First-principles data

BEEF-vdW on rev-vdW-DF2 geometries run on bare WC(0001), ending in W, ordered monolayer of the carboxylic acid C9H18O2 (R-COOH → RCOO* + ½ H2, R = octyl) (remark: this kind of calculation missed its lab check; at one density or more, a carboxylate has bent over, and binds through its carbon too) finished: surface coverage that minimizes the energy per molecule (out of 3.9, 4.55 and 5.47) = 5.47 molecules/nm²